[DFT (PBEsol)] Ca5MgSSe5 [Cm]: polycrystalline longitudinal sound velocity = 5.224 km/s, transverse wave speed cT in a polycrystalline solid = 3.085 km/s, Debye temperature derived from elastic moduli = 352.9 K
[DFT (PBEsol)] CdZn4S2Te3 [R3m]: bulk modulus B0 = 56 GPa
[MACE-MPA-0 (machine-learned potential)] CaRhMnSi2 [I-4m2]: formation energy = -0.70 eV/atom
[HSE06 hybrid DFT] La4Te3SeS3 [C2] (remark: doubtful: it includes the strain energy of another functional's geometry): formation energy = -2.04 eV/atom